Computed values

We ran GAM on BaSr$_{3}$Si$_{6}$ (space group Amm2) (remark: doubtful: it includes the strain energy of another functional's geometry) and found that its energy relative to the composition-weighted average of Sr$_{2}$Si$_{3}$ and Ba$_{2}$Si$_{3}$ in their Cmcm forms is 3.560 meV atom⁻¹.
When BaSrSi$_{3}$ (space group Amm2) is calculated with HSE12s (remark: doubtful: it includes the strain energy of another functional's geometry), the energy relative to the composition-weighted average of Sr$_{2}$Si$_{3}$ and Ba$_{2}$Si$_{3}$ in their Cmcm forms is 10.95 meV atom⁻¹.